DFT results

GeSiS4 (I-4), interstitial Ge / r2SCAN with HSE06 band edges (remark: further charges may be stable) / ZPL energy for electron capture by the +1 charge state 2.05 eV / Franck–Condon shift for electron capture at charge +1 1.32 eV / emission maximum assuming radiative electron capture by a center of charge +1 0.73 eV / PL band width W(300 K) for electron capture by the +1 state 0.63 eV
NaCuZrS₃ (Cmcm, no. 63), vacant zirconium site / r2SCAN with HSE06 band edges / transition level (3−/4−) above E_v 0.76 eV / transition level (3−/4−) below E_c 0.65 eV